First-principles data

formula; space group; system; theory; remark; result
rhombohedral AlZn₂AgSc₄; R3̄m, No. 166; (101̄0) surface, 6.8 Å slab; LDA; doubtful: it includes the strain energy of another functional's geometry; surface energy γ 1.64 J/m²
cubic PbRh₃Mo₁₂; Fm3̄, No. 202; -; MS-PBEl; doubtful: it includes the strain energy of another functional's geometry; mixing energy relative to Mo₃Rh and Mo₃Pb in the Pm3̄n structure 1.038 meV/atom